An O atom (bonded to 1 In and 2 Ga at 1.84 to 2.30 Å) in amorphous oxide of In and Ga in the atomic ratio 1:2 (defect-free, melt-quenched sample 6) was studied in r2SCAN (remark: such values missed their lab check; a learned potential made the glass), where its quadrupole coupling C_Q of ¹⁷O equals 4.60 MHz and its field-gradient asymmetry η equals 0.58.

gaseous ScMe2(OH) (name: hydroxodimethylscandium) was studied in binary-encounter-Bethe (BEB) theory on G0W0 levels//ωB97X-D3(BJ) (remark: not checked against measurements), where its electron-impact ionization rate coefficient (Maxwellian electrons, kT = 2 eV) equals 4.9e-16 m³/s, its electron-impact ionization rate coefficient (Maxwellian electrons, kT = 3 eV) equals 3.6e-15 m³/s, its electron-impact ionization rate coefficient (Maxwellian electrons, kT = 5 eV) equals 2.1e-14 m³/s and its electron-impact ionization rate coefficient (Maxwellian electrons, kT = 10 eV) equals 1e-13 m³/s.

CdSe [P63mc] (wurtzite structure, in shear on (0001) along [2-1-10], other stresses relaxed) was studied in r2SCAN (remark: on a k-mesh that may miss the band edges), where its computed band gap (at 17.5% shear strain) equals 0.81 eV, its computed band gap (at 21% shear strain) equals 0.77 eV, its computed band gap (at 24.5% shear strain) equals 0.74 eV, its computed band gap (at 28% shear strain) equals 0.71 eV and its computed band gap (at 31.5% shear strain) equals 0.69 eV.

Within transition-state theory on r2SCAN+rVV10, the reaction AlMe* → Al* + Me* (further dissociation; following AlMe3 → AlMe2* + Me* and then AlMe2* → AlMe* + Me*; the grafted Al is bonded to four W of the surface) on adsorbate-free W(110) (1.13 nm² supercell) (remark: not checked against measurements) is found to have a log10 of the rate constant of crossing the barrier in s⁻¹ (100 °C) of 2.1, a log10 of the rate constant of crossing the barrier in s⁻¹ (200 °C) of 4.0, a log10 of the rate constant of crossing the barrier in s⁻¹ (300 °C) of 5.3 and a log10 of the rate constant of crossing the barrier in s⁻¹ (400 °C) of 6.1.

An ordered monolayer of the alcohol C12H26O (R-OH → RO* + H*, R = dodecyl, H* on a surface anion) on bare α-Al2O3(1-102) (2.74 molecules per nm², 2 per cell) was studied in rev-vdW-DF2 (remark: this kind of calculation missed its lab check; such changes were mostly too negative), where its change in work function on coating (the step in the vacuum level, with no band bending) equals -0.69 eV.

Manganese replacing silicon in 3C-silicon carbide [F-43m] (3C polytype, charge +1, spin 1, about Td symmetry, nucleus: C with 4 Si at 1.88 to 1.89 Å, 3.62 Å from the atom with the most spin, mean of 12 alike) was studied in HSE06 (remark: may be spin-contaminated), where its principal ¹³C hyperfine value (smallest in size) equals -0.05 MHz, its principal ¹³C hyperfine value (middle in size) equals -0.21 MHz, its principal ¹³C hyperfine value (largest in size) equals 1.59 MHz and its core-polarization part of the isotropic ¹³C hyperfine coupling equals 0.05 MHz.

Within HSE06-D3//r2SCAN+rVV10, ZrCp(NMe2)3 adsorbed on bare GaN(10-10) (molecularly adsorbed at 0.55 per nm²) (remark: not checked against measurements; partly dissociated, with a bond stretched by over 18%) is found to have an adsorption energy (negative if bound) of -4.11 eV.

the reaction CoCp(CO)2* → CoCp(CO)* + CO* on Si-terminated CoSi2(111) precovered with 3.4 (Cp) per nm² (supercell area of 1.49 nm²) was studied in harmonic transition-state theory on r2SCAN+rVV10//rev-vdW-DF2 (remark: the same calculation in rev-vdW-DF2 missed its lab check on clean surfaces' barriers; the barrier may be far too high, as the path may not begin at the reactant's lowest pose; the layer rearranges into a higher form than its reference, and a lower one may exist; the search may have missed a lower arrangement of the layer; may be too fast, as any rise to the separated fragments isn't counted), where its log10 of the forward rate constant in s⁻¹ (200 °C) equals 0.1, its log10 of the forward rate constant in s⁻¹ (300 °C) equals 1.9, its log10 of the forward rate constant in s⁻¹ (400 °C) equals 3.2 and its log10 of the reaction probability per collision from the gas (300 °C, if the layer doesn't block it) equals -9.0.

Within ωB97M-V//ωB97X-D3(BJ), gaseous GaH2(hmds) (name: (bis(trimethylsilyl)amido)dihydridogallium) is found to have a N 2p share of the orbital emptied by vertical ionization of 60 %, a C 2p share of the orbital emptied by vertical ionization of 24 %, a Ga 4p share of the orbital emptied by vertical ionization of 5 % and a root-mean-square radius of the orbital emptied by vertical ionization of 2.0 Å.

Within r2SCAN ΔSCF, an O atom (of a hydroxyl; neighbours Ga at 1.92 Å (which has 5 O), In at 2.21 Å (6 O); H at 0.968 Å; 0.97 Å from the defect) at interstitial H (charge -1; as a hydroxyl; nearest metals Ga at 2.4 Å, In at 2.8 Å, Zn at 2.9 Å, Zn at 3.0 Å and Ga at 3.6 Å) in amorphous multicomponent oxide with In, Ga and Zn cations in a mole ratio of 3:2:1 (remark: a learned potential made the glass; it may ionize in a larger cell; metals trap two of the electrons, and in HSE06 such forms are almost never as stable as charge +1; includes a lasting rearrangement of the glass; without the cell's charged background, about 0.2 eV higher per unit of positive charge) is found to have a core-level O 1s binding-energy shift (relative to its element's mean in the defect-free film) of 1.62 eV.

Within harmonic transition-state theory on RPBE//rev-vdW-DF2, the surface reaction Al(CH3)3(ads) → Al(CH3)2(ads) + CH3(ads) on Al/Sc-terminated Al3Sc(111) with preadsorbed Sc at a coverage of 10.3 nm⁻² (supercell area of 1.16 nm²) (remark: the barrier may be too high, as the path starts above the reactants' lowest state) is found to have a log10 of the backward rate constant in s⁻¹ (300 °C, per site at unit coverages) of 5.9.

Within LAK on r2SCAN geometries, a Ga atom (bonded to 5 O; to 4 O without the defect; 3.68 Å from the defect) at an O vacancy holding one H (charge +1; as H on metal; the missing O was bonded to 3 Ga; nearest metals Ga at 1.8 Å, Ga at 2.0 Å, Ga at 2.1 Å, Ga at 3.1 Å and Ga at 3.6 Å) in amorphous oxide of In and Ga in the atomic ratio 1:5 (remark: such values missed their lab check; a learned potential made the glass) is found to have a quadrupole coupling C_Q of ⁷¹Ga of 29.0 MHz.

3C-SiC:Ti (F-43m, [Ti] = 1.5×10²¹ cm⁻³, 3.12% of Si sites) (regularly spaced neutral dopants, constrained to the pristine r2SCAN cell, no SO coupling) was studied in LAK on r2SCAN geometries (remark: not checked against measurements), where its band velocity relative to the undoped band's (corrected for the array's band folding, conduction band, at the level that one electron per dopant would reach) equals 0.87, its spectral weight kept by the unfolded band (conduction band, at the level that one electron per dopant would reach) equals 83 %, its share of the band on Ti (conduction band, at the level that one electron per dopant would reach) equals 20 % and its share of the band on the replaced atom before doping (conduction band, at the level that one electron per dopant would reach) equals 2.3 %.

W-doped anatase TiO2 (I41/amd) with 3.12% of the Ti sites substituted (9.1×10²⁰ cm⁻³) (regularly spaced neutral dopants, constrained to the pristine r2SCAN cell, no SO coupling) was studied in LAK on r2SCAN geometries (remark: not checked against measurements), where its magnetic moment per dopant equals 0.45 μB, its magnetic moment on W equals 0.20 μB and its magnetic moment on W's neighbors equals -0.03 μB.

Within r2SCAN+rVV10//rev-vdW-DF2, the reaction AlH3(N(CH3)3)* → AlH2(N(CH3)3)* + H* on Al-terminated RuAl(100) precovered with 1.9 dmbd per nm² (1.61 nm² cell, dmbd: 2,3-dimethylbutadiene) (remark: the same calculation in rev-vdW-DF2 missed its lab check on clean surfaces' barriers; the clean surface's cell may differ in width) is found to have an energy of the transition state less that on the clean surface, both relative to the gas of 0.36 eV.

Within HSE06 on r2SCAN geometries, an O atom (bonded to 2 Ga and 1 Zn; 3.00 Å from the defect) at an O vacancy (charge 0; the missing O was bonded to 2 Ga and 2 Zn; nearest metals Zn at 1.6 Å, Zn at 1.6 Å, Ga at 1.9 Å, Ga at 2.5 Å and Ga at 3.5 Å) in amorphous oxide of Ga and Zn in the atomic ratio 2:1 (remark: such values missed their lab check; a learned potential made the glass) is found to have a quadrupole coupling C_Q of ¹⁷O of 5.23 MHz.